First-principles data

According to CHGNet 0.3.0 (machine-learned potential), K2NiF4-type barium orthostannate ([001], [100] shear strain component = +4.5%) has a frequency of the lowest Γ-point optical mode (negative values denote imaginary frequencies) of 77.43 cm^-1. At the r2SCAN level, ordered Fe<sub>3</sub>Sn<sub>0.5</sub>Si<sub>0.5</sub> (P4/mmm) (remark: doubtful: it relaxed to a cell whose proportions differ from the given one's by over 8%) shows a cell volume per atom of 13 Å³/atom. At the HSE06 level, the manganese mercury telluride Mn<sub>3</sub>HgTe<sub>4</sub> (P1) shows a theoretical band gap of 1.9 eV. At the Hartree-Fock+SOC level, WCs<sub>3</sub>O<sub>3</sub>F<sub>3</sub> (R3) shows a theoretical band gap of 14.3 eV. According to LDA, L10 FeNi (+3% [100] uniaxial strain, lateral dimensions fixed) (remark: doubtful) has an E<sub>strain</sub> of 11.36 meV/atom. At the MGGAC level, Ti<sub>4</sub>AsInN<sub>2</sub> (P-6m2) shows a density of electronic states g(E) within roughly 0.2 eV on either side of the Fermi level of 0.466 states/eV per atom. According to PET-MAD-S 1.6 (machine-learned potential), ordered Rb<sub>1.25</sub>K<sub>0.75</sub>S (Pm) has a G<sub>H</sub> of 6.98 GPa, an isotropic Young's modulus in the Voigt–Reuss–Hill (VRH) scheme of 18.56 GPa, a ν<sub>H</sub> of 0.329, a longitudinal acoustic velocity (polycrystalline average) of 3.134 km s⁻¹, a transverse elastic wave velocity in the polycrystal of 1.582 km s⁻¹ and a Debye temperature from elastic constants of 164.0 K. At the PBEsol level, Mg2Zn3Te5 (Imm2) shows a frequency of the lowest Γ-point optical mode (negative values denote imaginary frequencies) of 37.67 cm^-1, a lattice thermal conductivity at room temperature, averaged over x, y and z of 8.267 W m-1 K-1 and a direction-averaged lattice contribution to the thermal conductivity at room temperature with every element isotopically pure of 8.495 W m-1 K-1. According to PBEsol, Al<sub>2</sub>CuPS<sub>2</sub> (I-4m2) has a C<sub>13</sub> of 71.66 GPa, a C<sub>33</sub> of 118.8 GPa, a C<sub>44</sub> of 48.57 GPa, a ν<sub>H</sub> of 0.315, a longitudinal acoustic velocity (polycrystalline average) of 6.685 km s⁻¹ and a transverse elastic wave velocity in the polycrystal of 3.474 km s⁻¹. At the r2SCAN+rVV10 level, the Mo-Pt compound MoPt<sub>5</sub> (Cmmm) shows a density of electronic states g(E) within roughly 0.2 eV on either side of the Fermi level of 1.034 states/eV per atom. According to MACE-MPA-0 (machine-learned potential), In<sub>2</sub>Ga<sub>4</sub>PSb<sub>5</sub> (P3m1) (+2.4% biaxial (11-20) strain at constant perpendicular cell length) has an E<sub>strain</sub> of 11.67 meV/atom and a ⟨σ<sub>∥</sub>⟩ (tension positive) of 2.440 GPa. According to HSE06, ZrHfCO (P4/mmm) (lattice parameters set to HfZrCN values) has a density of electronic states g(E) within roughly 0.2 eV on either side of the Fermi level of 0.284 states/eV per atom and a mean Fermi velocity ⟨v<sub>F</sub>⟩ of 9.391 10⁵ m/s.